Calculated properties

Calculations on the Ti(NH3)Cl4 adsorbate on the N/Ti-terminated TiN(100) facet with optB88-vdW//rev-vdW-DF2 (remark: the same calculation in rev-vdW-DF2 missed its lab check) yield a formation energy (against Ti(s), HCl(g), NH3(g) and H2(g)) of -10.09 eV.
With r²SCAN+rVV10, we obtain for a Si atom (bonded to 3 Cl and Si, and to O and Ru of the surface) of intact adsorbed Si2Cl6 on O(2×2)/Ru(0001) surface with hcp-site O at 1/4 ML coverage (adsorbate coverage of 0.99 per nm²) (remark: at best metastable, as a reacted form is lower) a shortest bond length Si-Cl of 2.08 Å, a longest bond length Si-Cl of 2.39 Å, a bond length Si-Si of 2.48 Å, a bond length Si-O (to the surface) of 1.78 Å, a bond length Si-Ru (to the surface) of 2.49 Å and a height above the adsorbate-free surface's top heavy atom of 1.3 Å.
Calculations on Nb on Si's site in alpha-quartz SiO2 (P3221) (charge +1, atom: Si with 4 O at 1.60 to 1.66 Å, 3.3 Å from the defect) with PBEsol ΔSCF on r²SCAN geometries (remark: such values missed their lab check; the frozen core may make Si's shifts 10 to 20% too large) yield a core-level Si 2p binding-energy shift (relative to the perfect crystal) of 0.86 eV.
With r²SCAN on r²SCAN+rVV10 geometries, we obtain for reacted BCl3 (split into BCl2 (on N) and Cl (on Ga)) on bare GaN(10-10) (coverage 1.01 per nm²) (remark: other products may be lower) a shift of the vacuum level by the adsorbate (relative to the adsorbate-free surface) of 0.37 eV.
With transition-state theory on optB88-vdW//r²SCAN+rVV10, we obtain for the reaction O-H* + Mo(NtBu)2(NMe2)2 → O-Mo(NtBu)2(NMe2)* + HNMe2 (Mo(NtBu)2(NMe2)2 = bis(tert-butylimido)bis(dimethylamido)molybdenum) at a full inhibitor layer of bis(dimethylamino)dimethylsilane (bound by SiMe2(NMe2)2 + H* → SiC4H12N* + C2H7N; 1.8 per nm²), less one molecule per cell, on amorphous Al2O3 film surface with an areal OH density of 7.2/nm² (supercell area 1.11 nm², p_gas = 10 Pa) (remark: not checked against measurements; from a constrained structure, not a true saddle; one patch of a glass that a learned potential made; the slab has a lower form; the top may be a constrained point on the way into the layer; with estimated vibrations) a log10 of the reverse rate constant in s⁻¹ (250 °C) of 6.7 and a log10 of the reaction probability per collision (250 °C) of -1.4.
With RPBE//r²SCAN+rVV10, we obtain for the reaction SiH2Cl2(g) → SiHCl2* + H* (dissociative adsorption) at two neighbouring atoms of a step's edge (bare Si and bare Si) on Si(001)-(2×1) with SB steps lacking rebonded edge atoms and H passivation away from the reaction site (4.73 nm² surface cell) (remark: not checked against measurements) an adsorption energy before reaction (negative if bound) of 0.25 eV and a reaction energy (from the separated reactants to the product) of -1.49 eV.
With scalar-relativistic r²SCAN, we obtain for the Ca–Cr pair (neutral atoms, isolated) (lowest state found, repulsive part of V(R), classical collision of moving Cr with stationary Ca, lab-frame projectile energy) (remark: not checked against measurements) a nuclear stopping cross section (at 230 eV) of 355 eV Å², a nuclear stopping cross section (at 689 eV) of 623 eV Å², a nuclear stopping cross section (at 2297 eV) of 1090 eV Å² and a nuclear stopping cross section (at 6892 eV) of 1550 eV Å².
Calculations on the (-301) twin boundary of monoclinic HfO2 with r2SCAN (remark: not checked against measurements; a lower structure may exist) yield a work of separation to the crystal's plain, relaxed faces of 3.13 J/m².
Calculations on an O atom (bonded to 1 In and 2 Zn; 3.86 Å from the defect) at interstitial H (charge -1; as H on metal; nearest metals In at 1.8 Å, Ga at 2.2 Å, Zn at 2.3 Å, In at 3.1 Å and In at 3.3 Å) in amorphous oxide with a metal composition of In:Ga:Zn = 3:1:2 with HSE06 on r²SCAN geometries (remark: such values missed their lab check; a learned potential made the glass; usually not the lowest form at this charge) yield a quadrupole coupling C_Q of ¹⁷O of 3.21 MHz.
With PBEsol on r²SCAN+rVV10 geometries, we obtain for rutile-phase TiO2 doped substitutionally with 1 Sr in place of Ti and interstitially with 2 H per 8 formula units (lowest in energy of the arrangements tried, relaxed to σ_ij = 0, Cm space group, indexed on the ideal rutile cell with a ≤ b) (remark: this method missed its lab check; the rutile cell is partly reconstructed) an optical permittivity along a of 5.49, an optical permittivity along b of 5.73 and an optical permittivity along c of 6.07.
Calculations on the transition state in the aqueous cleavage of the Ge-H bond of GeH(GeH3)2-H (a cluster model of germanium) by HF (3 further explicit waters, etchant at 1 mol/L, direct path with no adduct; at this point: Ge-F forms, Ge-H breaks and 4 H transfers) with B3LYP-D4/C-PCM yield a Ge-H distance (bond to the leaving group) of 1.807 Å, a magnitude of the imaginary frequency of 1135 cm-1, a Ge-F distance (forming bond) of 2.087 Å and an angle between the forming bond and the bond to the leaving group of 174 degrees.
Calculations on a ferroelectric Pca2_1 ZrO2(001) film sandwiched between Ag(111) electrodes under short-circuit conditions (film: 8 cation layers, single domain, electrodes: FCC Ag strained to film, interfaces: abrupt, polarization reference: cubic fluorite) with r²SCAN+rVV10 (remark: not checked against measurements) yield a mean out-of-plane polar cation-anion offset in the bulk of 0.29 Å.
Calculations on the Cr_Si defect in beta-Si3N4 (P6_3/m) (charge q = -2, electron spin 2, symmetry ≈ Cs) with HSE06 yield a net spin on all the Cr atoms of 3.50 electrons, a net spin on all the N atoms of 0.33 electrons and a net spin on all the Si atoms of 0.17 electrons.
Calculations on the reaction Sc(CH3NCH2)(N(CH3)2)2* → Sc(N(CH3)2)2* + CH3NCH2* on Al/Sc-terminated Al3Sc(111) with RPBE//rev-vdW-DF2 yield an activation barrier from the adsorbed reactant of 0.24 eV.
With B2GP-PLYP-D3(BJ)//ωB97X-D3(BJ), we obtain for gaseous RuHF (name: fluorohydridoruthenium) (remark: not checked against measurements; a ground state's spin is unsure; spin-contaminated) a vertical ionization energy of 10.04 eV.
Calculations on an interstitial H2 molecule in a-InGaO with In:Ga = 2:1 (E_F = E_CBM, with respect to H2(g)) with r2SCAN (remark: a learned potential made the glass; not checked against measurements) yield a standard deviation over sites beside voids of the formation energy (charge 0, where H2 stays whole) of 0.11 eV.